4H-SiC, As_Si–Mg_Si, 4H polytype, charge +1, spin 1, on the hexagonal site of Si and the quasi-cubic site of Si, about Cs symmetry, nucleus: Si with 4 C at 1.86 to 1.90 Å, 1.86 Å from the atom with the most spin
functional: DD-PBE0 on HSE06 geometries
remark: the isotropic part lacks core polarization
²⁹Si a_iso: 13.2 MHz
²⁹Si anisotropic HFCC A_aniso (A∥ = A_iso + 2A_aniso): 0.10 MHz

Si, Al_Si–Au_Si, charge 0, spin 1, about C3v symmetry, nucleus: Si with 4 Si at 2.36 to 2.37 Å, 5.78 Å from the atom with the most spin, mean of 3 alike
functional: PBEsol on HSE06 geometries
remark: the ground state is unsure; the isotropic part lacks core polarization
²⁹Si a_iso: -4.76 MHz
²⁹Si anisotropic HFCC A_aniso (A∥ = A_iso + 2A_aniso): -1.37 MHz